Simulation summary

compound, system, functional, remark, result
single Na atom adsorbed on clean GaN(10-10), -, r2SCAN+rVV10, -, "nearest-neighbor N distance at the lowest-energy site 2.35 Å; z_ad − z_top(clean) at the lowest-energy site 1.81 Å; net Bader charge at the lowest-energy adsorption site 0.86 e; abs(m_s) of the adatom from Hirshfeld partitioning, lowest-energy adsorption site 0.13 Bohr magnetons"
an extra C atom in amorphous Ta50C25N25, "in one cell, at the highest saddle of the easiest endless path, with nearby atoms C 1.33, Ta 1.96, Ta 2.23, Ta 2.34 Å away", DFT (r2SCAN), a learned potential made the glass, "imaginary vibrational frequency of C in the fixed host, lowest of three modes 74 cm-1; frozen-host C vibrational frequency ν_2 (second of three in ascending order) 486 cm-1; vibrational frequency ν_max of C (highest of 3 modes, fixed host) 1210 cm-1"